First-principles data

When Au substituting for Rh in Zr4RhCu3 (space group R-3m) (1 in 4) is calculated with MACE-MPA-0 (machine-learned potential), the substitutional energy is 0.8 eV.
We ran HISS on a neutral In vacancy defect in SrAgIn$_{2}$ (space group Cmcm, #63) (32-atom supercell) and found that its mean density of states in a window of roughly ±0.4 eV centred on E$_{F}$ is 0.327 states/eV per atom.
When MnAu$_{2}$Zn (space group Fm$\bar{3}$m, #225) is calculated with r²SCAN, the unit-cell parameter a is 6.352 Å, the ρ$_{calc}$ is 13.33 g/cm3, the average nearest-neighbor distance is 2.750 Å and the separation of the closest pair of atoms is 2.750 Å.
When Ag substituting for Rh in RhPdZnAl (space group P4mm) (1 in 8) is calculated with HSE06, the mean density of states in a window of roughly ±0.4 eV centred on E$_{F}$ is 0.274 states/eV per atom.
We ran TM on IrAl$_{3}$ (space group P6$_{3}$/mmc, #194) and found that its mean density of states in a window of roughly ±0.4 eV centred on E$_{F}$ is 0.226 states/eV per atom.
We ran vdW-DF on Hf$_{3}$Ni$_{2}$Zn$_{9}$ (space group Immm, #71) (remark: doubtful: it includes the strain energy of another functional's geometry) and found that its formation enthalpy is -0.2 eV/atom.
When substitutional Sb on the Sn site in NbNiSn (space group P6$_{3}$/mmc, #194) (on 1 of 12 sublattice sites) is calculated with HSE06, the substitutional energy is -0.1 eV.
We ran HSE06 on the Pt$_{2}$Sn (100) surface (space group I4/mmm, #139) (t$_{film}$ = 9.8 Å) and found that its mean density of states in a window of roughly ±0.2 eV centred on E$_{F}$ is 0.330 states/eV per atom.
When the Y$_{2}$ZnAl (110) surface (space group Fm$\bar{3}$m, #225) (t$_{film}$ = 12.6 Å) is calculated with HSE06, the computed band gap is 0.0 eV.
We ran GGA-PBEsol on Sc$_{2}$FeAl$_{4}$Ge$_{2}$ (space group I4/mmm, #139) and found that its cell volume per atom is 17 Å^3/atom.
We ran GGA-PBEsol on ordered Cs$_{0.5}$Rb$_{0.5}$SbS$_{2}$ (space group C2, #5) and found that its lowest zone-center optical phonon frequency (negative if imaginary) is 27.22 cm^-1.
When a neutral In antisite on the Ga site (site 2 of 4) in ordered In$_{0.5}$Ga$_{0.5}$P$_{0.75}$As$_{0.25}$ (space group Pm, #6) (32-atom supercell, elemental reference states) is calculated with LDA (remark: doubtful: it includes the strain energy of another functional's geometry), the formation energy E$_{f}$ is 0.2 eV.
When Ag$_{5}$Sn (space group C2/m, #12) is calculated with PET-OMAD-S (machine-learned potential), the lowest zone-center optical phonon frequency (negative if imaginary) is 61.94 cm^-1.
When the Zr$_{2}$Sn (001) surface (space group Pnma, #62) (t$_{film}$ = 9.1 Å) is calculated with HSE06, the mean density of states in a window of roughly ±0.2 eV centred on E$_{F}$ is 0.736 states/eV per atom.
We ran r²SCAN on the Ruddlesden-Popper strontium orthotitanate (100) surface (space group I4/mmm, #139) (t$_{film}$ = 9.7 Å) and found that its ionization potential (IP) is 4.1 eV.
We ran PET-OMat-S (machine-learned potential) on ZrV$_{2}$Ge$_{2}$ (space group P4/mbm, #127) and found that its elastic tensor component C$_{44}$ is 82.28 GPa, its highest Γ-point phonon frequency of the simulation cell is 291.9 cm^-1, its isotropic Poisson ratio (VRH) is 0.279, its polycrystalline longitudinal sound velocity is 5.893 km s⁻¹, its transverse elastic wave velocity in the polycrystal is 3.265 km s⁻¹ and its Debye temperature from elastic constants is 429.7 K.
When the Zr$_{3}$PtN (110) surface (space group Cmcm, #63) (t$_{film}$ = 9.6 Å) is calculated with HSE06, the WF is 3.2 eV.
We ran DD-r2SCANH on Zr substituting for Sn (site 1 of 2) in SnS2 (space group R-3m) (1 in 12) and found that its computed largest E$_{g}$ near the Fermi energy is 1.867 eV and its computed E$_{LUMO}$ − E$_{HOMO}$ is 1.867 eV. In experiments on undoped SnS2 (berndtite, P-3m1), the band gap is 2.1 eV.
When Nb substituting for Hf in 1T-HfTe2 (space group P-3m1) (1 in 9) is calculated with rVV10, the mean density of states in a window of roughly ±0.4 eV centred on E$_{F}$ is 0.367 states/eV per atom.
We ran r²SCAN on the (110) surface of MgRuCoSi (space group F-43m) (8.2 Å film) and found that its specific surface energy is 1.9 J m⁻².
When a neutral O vacancy defect (next to 2 Ge and 1 Si) in ordered Ge$_{0.5}$Si$_{0.5}$O$_{2}$ (space group P$\bar{4}$2$_{1}$m, #113) (24-atom supercell) is calculated with r²SCAN, the mean radial displacement of the defect's first coordination shell (positive outward) is -0.170 Å and the maximum host-atom displacement is 0.601 Å.
When the CsBi$_{2}$F$_{7}$ (100) surface (space group Cmmm, #65) (t$_{film}$ = 3.6 Å) is calculated with HSE06, the computed band gap is 5.2 eV.
We ran r2SCAN+rVV10 on zirconium germanate (ZrGeO$_{4}$) (space group P2$_{1}$/c, #14) (remark: doubtful: it includes the strain energy of another functional's geometry) and found that its formation enthalpy is -2.8 eV/atom.
When the (100) surface of Cu2AlBS4 (space group I-4) (12.7 Å film) is calculated with LDA (remark: doubtful: the cells may differ in a second way, such as a distortion that only some of them made, so their differences needn't come from the stated change), the computed band gap is 1.0 eV.
When the AgCd$_{2}$GaS$_{4}$ (100) surface (space group I$\bar{4}$2m, #121) (t$_{film}$ = 5.7 Å) is calculated with HSE06, the specific surface energy is 0.6 J m⁻².
When the Au$_{3}$Sb$_{2}$ (11$\bar{2}$0) surface (space group R$\bar{3}$m, #166) (t$_{film}$ = 4.0 Å) is calculated with rev-vdW-DF2, the WF is 4.9 eV.
We ran rev-vdW-DF2 on substitutional Se on the Te site in La$_{2}$BiTe (space group R$\bar{3}$m, #166) (on 1 of 7 sublattice sites) (remark: doubtful: it includes the strain energy of another functional's geometry) and found that its substitutional energy is -0.6 eV.
When substitutional H on the O site (site 1 of 4) in Zn$_{2}$Si$_{3}$O$_{8}$ (space group C2/m, #12) (on 1 of 24 sublattice sites) is calculated with r²SCAN (remark: doubtful: the result may have an error that comes from the set-up or the analysis), the average distance from the impurity site to the 3 nearest atoms is 1.850 Å.
We ran r²SCAN on Rh3CuAl2 (space group P4/mmm) and found that its mean density of states in a window of roughly ±0.4 eV centred on E$_{F}$ is 0.534 states/eV per atom.
We ran r2SCAN+D3(BJ)-ATM on the tetragonal hafnium oxide (101) surface (t$_{film}$ = 11.7 Å) and found that its specific surface energy is 1.5 J m⁻².
We ran MS-PBEl on the (100) surface of YPt2Cu (space group I4/mmm) (10.2 Å film) (remark: doubtful: it includes the strain energy of another functional's geometry) and found that its specific surface energy is 1.6 J m⁻².
When neutral O in an interstitial position in Sc$_{2}$InHf$_{2}$N$_{5}$ (space group C2/m, #12) (30-atom supercell, elemental reference states) is calculated with GGA-PBEsol, the formation energy E$_{f}$ is -0.6 eV.